First-principles data

PbSnSTe [R3m], at 1 GPa
functional: GGA-PBE
remark: doubtful: the gap is so narrow that the bands may be crossed or inverted
computed direct band gap: 0.170 eV